* Cs4ZnCl6 in Im-3m, at 3 GPa: GGA-PBEsol cell volume per atom 33.8 A^3/atom